Simulation summary

Task: estimate the rVV10 result for SrAlSiH [P3m1].
Answer: Voigt–Reuss–Hill shear modulus 40.07 GPa, VRH Young's modulus 95.66 GPa, elastic modulus C11 139.2 GPa, elastic modulus C12 38.09 GPa and elastic modulus C13 21.56 GPa

Task: estimate the PET-OMat-S (machine-learned potential) result for PdCu5Sn2 [Pmm2, orthorhombic].
Answer: Voigt–Reuss–Hill shear modulus 33.62 GPa, VRH Young's modulus 91.49 GPa, Hill-averaged Poisson ratio 0.361, vL (polycrystal) 4.076 km s⁻¹, transverse acoustic velocity vT in polycrystalline form 1.903 km s⁻¹ and Debye temperature from elastic wave velocities 259.9 K

Task: estimate the MACE-MPA-0 (machine-learned potential) result for MgHgZn2O4 [Cm, monoclinic].
Answer: Voigt–Reuss–Hill shear modulus 29.56 GPa, VRH Young's modulus 80.61 GPa, Hill-averaged Poisson ratio 0.363, vL (polycrystal) 4.652 km s⁻¹, transverse acoustic velocity vT in polycrystalline form 2.154 km s⁻¹ and Debye temperature from elastic wave velocities 302.1 K

Task: estimate the PET-OMat-S (machine-learned potential) result for Li2IrMoO6 [R-3, rhombohedral].
Answer: Voigt–Reuss–Hill shear modulus 90.01 GPa, VRH Young's modulus 225.9 GPa, elastic modulus C11 266.4 GPa, elastic modulus C12 73.09 GPa, elastic modulus C13 114.7 GPa and elastic modulus C33 246.8 GPa

Task: estimate the EDIP (force field) result for wurtzite SiC (initially wurtzite).
Answer: Voigt–Reuss–Hill shear modulus 152.3 GPa, VRH Young's modulus 373.1 GPa, elastic modulus C11 436.9 GPa, elastic modulus C12 128.7 GPa, elastic modulus C13 112.3 GPa and elastic modulus C33 453.1 GPa
Measurements on SiC (phase not stated) find a Young's modulus of 470 GPa (293 K). Measurements on SiC (α, P63mc) find a shear modulus of 200 GPa.

Q: What does MACE-MPA-0 (machine-learned potential) give for MgCdZn2O4 [P3m1, trigonal]?
A: The Voigt–Reuss–Hill shear modulus is 32.41 GPa, the VRH Young's modulus is 88.55 GPa, the elastic modulus C11 is 152.6 GPa, the elastic modulus C12 is 85.06 GPa, the elastic modulus C13 is 84.14 GPa and the elastic modulus C33 is 182.0 GPa.

Q: What does SevenNet-0 (machine-learned potential) give for MgGeO3 [Cm]?
A: The Voigt–Reuss–Hill shear modulus is 45.17 GPa, the VRH Young's modulus is 116.7 GPa, the Hill-averaged Poisson ratio is 0.292, the vL (polycrystal) is 5.997 km s⁻¹, the transverse acoustic velocity vT in polycrystalline form is 3.252 km s⁻¹ and the Debye temperature from elastic wave velocities is 481.9 K.
Experimentally, MgGeO3 (ilmenite structure, R-3) has a longitudinal speed of sound of 7.97 km/s (polycrystal) and a transverse speed of sound of 4.21 km/s (polycrystal).

Q: What does PET-OMat-S+D3(BJ) (machine-learned potential) give for AsSb3Se2Te4 [R3m, rhombohedral]?
A: The Voigt–Reuss–Hill shear modulus is 17.96 GPa, the VRH Young's modulus is 45.92 GPa and the Hill-averaged Poisson ratio is 0.279.

Q: What does MACE-MPA-0 (machine-learned potential) give for RuIrNiSi6 [P3m1]?
A: The Voigt–Reuss–Hill shear modulus is 23.22 GPa, the VRH Young's modulus is 66.57 GPa, the elastic modulus C11 is 188.9 GPa, the elastic modulus C12 is 146.4 GPa, the elastic modulus C13 is 151.7 GPa and the elastic modulus C33 is 249.5 GPa.

Q: What does MACE-MPA-0 (machine-learned potential) give for CoPt3Si4 [I4mm, tetragonal]?
A: The Voigt–Reuss–Hill shear modulus is 73.06 GPa, the VRH Young's modulus is 195.7 GPa, the elastic modulus C11 is 296.0 GPa, the elastic modulus C12 is 130.8 GPa, the elastic modulus C13 is 146.9 GPa and the elastic modulus C33 is 415.2 GPa.

Q: What does PET-OMAD-S (machine-learned potential) give for In2Al5P7 [R3m, rhombohedral]?
A: The Voigt–Reuss–Hill shear modulus is 36.87 GPa, the VRH Young's modulus is 95.36 GPa, the elastic modulus C11 is 133.1 GPa, the elastic modulus C12 is 52.44 GPa, the elastic modulus C13 is 43.53 GPa and the elastic modulus C33 is 146.8 GPa.

Q: What does Stillinger-Weber (force field) give for Cd6SSe5 [P3m1, trigonal]?
A: The Voigt–Reuss–Hill shear modulus is 32.73 GPa, the VRH Young's modulus is 81.88 GPa, the elastic modulus C11 is 100.3 GPa, the elastic modulus C12 is 34.09 GPa, the elastic modulus C13 is 29.84 GPa and the elastic modulus C33 is 104.6 GPa.